DFT-r2SCAN run on cubic double perovskite Ba₂YNbO₆, +0.75% biaxial strain in the (001) plane (remark: doubtful) finished: CBM effective mass = 0.71 m₀